Simulation summary

Task: estimate the SevenNet-0 (machine-learned potential) result for ZrEuS2F2 (P4mm, #99).
Answer: elastic constant C44 44.78 GPa

Task: estimate the PET-OMAD-S (machine-learned potential) result for Cd2Hg3S3Se2 (R3m).
Answer: elastic constant C44 11.29 GPa, Voigt-Reuss-Hill Poisson ratio ν_VRH 0.383, polycrystalline longitudinal elastic wave velocity vl 3.294 km/s, transverse wave speed cT in a polycrystalline solid 1.436 km/s and Debye temperature from elastic constants 162.1 K

Task: estimate the GGA-PBEsol result for GaInAsSb (P3m1).
Answer: elastic constant C44 21.97 GPa

Q: What does MACE-MPA-0 (machine-learned potential) give for NbTaNa2O6 (R3, #146)?
A: The elastic constant C44 is 26.38 GPa, the Voigt-Reuss-Hill Poisson ratio ν_VRH is 0.275, the polycrystalline longitudinal elastic wave velocity vl is 4.998 km/s, the transverse wave speed cT in a polycrystalline solid is 2.786 km/s and the Debye temperature from elastic constants is 388.4 K.

Q: What does MACE-MPA-0 (machine-learned potential) give for TiHf3C3N (R3m)?
A: The elastic constant C44 is 182.1 GPa.

Task: estimate the SevenNet-l3i5 (machine-learned potential) result for AlInSc2O6 (R3, #146).
Answer: elastic constant C44 79.23 GPa, Voigt-Reuss-Hill Poisson ratio ν_VRH 0.298, polycrystalline longitudinal elastic wave velocity vl 7.622 km/s, transverse wave speed cT in a polycrystalline solid 4.090 km/s and Debye temperature from elastic constants 605.2 K

Q: What does PET-OMAD-S (machine-learned potential) give for YInN2 (P4/nmm)?
A: The elastic constant C44 is 110.8 GPa, the Voigt-Reuss-Hill Poisson ratio ν_VRH is 0.235, the polycrystalline longitudinal elastic wave velocity vl is 6.450 km/s, the transverse wave speed cT in a polycrystalline solid is 3.795 km/s and the Debye temperature from elastic constants is 526.1 K.

Q: What does SevenNet-l3i5 (machine-learned potential) give for ordered NiGe0.125Si0.875 (R3, #146)?
A: The elastic constant C44 is 24.81 GPa, the Voigt-Reuss-Hill Poisson ratio ν_VRH is 0.421, the polycrystalline longitudinal elastic wave velocity vl is 5.686 km/s, the transverse wave speed cT in a polycrystalline solid is 2.099 km/s and the Debye temperature from elastic constants is 312.5 K.

Q: What does SevenNet-0+D3(BJ) (machine-learned potential) give for HfZrSe4 (I-4m2)?
A: The elastic constant C44 is 15.01 GPa.

Q: What does PET-OMat-S (machine-learned potential) give for Sc4Ga3AlN8 (P3m1)?
A: The elastic constant C44 is 58.70 GPa, the Voigt-Reuss-Hill Poisson ratio ν_VRH is 0.313, the polycrystalline longitudinal elastic wave velocity vl is 7.468 km/s, the transverse wave speed cT in a polycrystalline solid is 3.898 km/s and the Debye temperature from elastic constants is 551.6 K.

Task: estimate the PBE+D4 result for Al5AuS8 (F-43m, #216).
Answer: elastic constant C44 50.54 GPa, Voigt-Reuss-Hill Poisson ratio ν_VRH 0.334, polycrystalline longitudinal elastic wave velocity vl 6.108 km/s, transverse wave speed cT in a polycrystalline solid 3.049 km/s and Debye temperature from elastic constants 387.8 K

Q: What does MACE-MPA-0+D3(BJ) (machine-learned potential) give for Al2GaInO6 (R3, #146)?
A: The elastic constant C44 is 97.18 GPa, the Voigt-Reuss-Hill Poisson ratio ν_VRH is 0.279, the polycrystalline longitudinal elastic wave velocity vl is 7.744 km/s, the transverse wave speed cT in a polycrystalline solid is 4.285 km/s and the Debye temperature from elastic constants is 664.5 K.